Computed values

DFT-HSE06 gives As_N in wurtzite GaN (No. 186) a nearest-neighbour As–Ga distance, charge state +1 of 2.28 Å, an As off-site displacement, q = +1 of 0.10 Å, a nearest-neighbour As–Ga distance, charge state 0 of 2.25 Å and an As off-site displacement, q = 0 of 0.06 Å.